Computed values

1. a-In–Ga–Zn–O with cation ratio In:Ga:Zn = 5:1:3, In atom (bonded to 4 O; to 5 O without the defect; 2.49 Å from the defect) at an O vacancy (charge +2; the missing O was bonded to 4 In; nearest metals In at 2.1 Å, In at 2.4 Å, In at 2.5 Å, In at 2.6 Å and Zn at 3.7 Å): LAK on r²SCAN geometries (remark: such values missed their lab check, which had only other elements; a learned potential made the glass) C_Q (e²qQ/h) of ¹¹⁵In 305 MHz